Simulation summary

With PBE0, we obtain for B2SO6 (P4_32_12) a net spin moment of 0.00 μB per atom.
Calculations on BaCu4As2 (R-3m) with r2SCAN+rVV10 yield a net spin moment of 0.00 μB per atom.
Calculations on Si(NH3)H4 (R3m) with r2SCAN+rVV10 yield a net spin moment of 0.00 μB per atom.
Calculations on NaFeTcCl6 (C2) with r2SCAN+U (remark: the magnetic order is undecided) yield a net spin moment of 0.22 μB per atom.
With r2SCAN+rVV10, we obtain for CoFe(OH)4 (C2/m) a net spin moment of 0.00 μB per atom.
With r2SCAN, we obtain for CeMo3Ru3B5 (P-6) a net spin moment of 0.00 μB per atom.
With r2SCAN, we obtain for Sr2YAgSe4 (C2/m) a net spin moment of 0.00 μB per atom.
Calculations on LiCa9 (R-3m) with r2SCAN yield a net spin moment of 0.00 μB per atom.
With r2SCAN, we obtain for LuBiGeWO8 (I-4) a net spin moment of 0.00 μB per atom.
With r2SCAN, we obtain for Cs2BiBS4 (C2/m) a net spin moment of 0.00 μB per atom.
Calculations on Bi2MnO3F3 (P2_1) with r2SCAN+rVV10 (remark: the magnetic order is undecided) yield a net spin moment of 0.44 μB per atom.
Calculations on Li12Si3B2 (R-3m) with PBE yield a net spin moment of 0.00 μB per atom.